With rev-vdW-DF2, we obtain for WZrSe$_2$Te$_2$ in P3m1, No. 156 a cell volume per atom of 25.2 Å3/atom. Calculations on a 2D sheet of ZnGeBr$_5$Cl with PBE+D3 (remark: doubtful) yield an electron affinity of 5.27 eV. Calculations on In$_2$PSb in P$\bar{4}$m2, No. 115 with PBE yield a lowest ω$_{opt}$(Γ) (< 0 if imaginary) of 48.05 1/cm. With optB88-vdW, we obtain for YInGa2N4 in R3m an electron band mass of 0.25 m₀.